DFT results

Task: estimate the r2SCAN result for Sr6Zn5Ga (Cmmm).
Answer: nearest-neighbour bond length d(Sr–Zn) 3.33 Å and nearest-neighbour bond length d(Sr–Ga) 3.36 Å

Task: estimate the r2SCAN result for EuAlF5 (Immm).
Answer: nearest-neighbour bond length d(Al–F) 1.76 Å and nearest-neighbour bond length d(Eu–F) 2.38 Å

Task: estimate the r2SCAN result for monoclinic intermetallic Ir4Zn5Ga (C2/m, #12).
Answer: nearest-neighbour bond length d(Ir–Ga) 2.57 Å, nearest-neighbour bond length d(Ir–Zn) 2.57 Å and nearest-neighbour bond length d(Zn–Ga) 2.61 Å

Task: estimate the r2SCAN result for orthorhombic lithium strontium calcium arsenide (Li4Sr2CaAs4) (Immm, #71).
Answer: nearest-neighbour As–As distance 2.52 Å, nearest-neighbour Li–Li distance 2.66 Å, nearest-neighbour bond length d(Li–As) 2.67 Å, nearest-neighbour bond length d(Ca–As) 3.07 Å and nearest-neighbour bond length d(Li–Sr) 3.14 Å